{"compound": "B3AsO6", "space_group": "C2, #5", "method": "r²SCAN", "percent change of axes for 1 percent of volume (a)": -0.30, "percent change of axes for 1 percent of volume (b)": 1.09, "percent change of axes for 1 percent of volume (c)": 0.23}